When diffusion of the Cu self-interstitial along the (112)[1-10] symmetric tilt grain boundary in θ-CuAl2 is calculated with PBEsol (remark: not checked against measurements), the segregation energy of the defect from the CuAl2 lattice interior (negative = trapped at the boundary) is -1.24 eV.